Computed values

crystal & symmetry & system & theory & remark & result \\
\hline
Al7GaN8 & Cm & Y on the Ga site (YGa), an ordered alloy & DD-RSH-CAM & - & d_min(Y–N), q = +1 2.14 Å; off-centre displacement of the Y atom at charge +1 0.16 Å; d_min(Y–N), q = 0 2.14 Å; off-centre displacement of the Y atom at charge 0 0.06 Å \\
alpha-Si3N4 & P31c & Y on Si's site, on the 6c site with 4 N neighbours at a mean 1.74 Å & r²SCAN & this charge state isn't settled & d_min(Y–N), q = +3 2.20 Å; off-centre displacement of the Y atom at charge +3 2.13 Å \\
Al7BN8 & Cm & Y on Al's site, an ordered alloy, on the 4b site with 4 N neighbours at a mean 1.90 Å & DD-RSH-CAM & - & d_min(Y–N), q = -2 2.19 Å; off-centre displacement of the Y atom at charge -2 0.15 Å \\
h-BN & P6_3/mmc & Y on the B site (YB) & DD-RSH-CAM & - & d_min(Y–N), q = -1 2.10 Å; off-centre displacement of the Y atom at charge -1 1.10 Å \\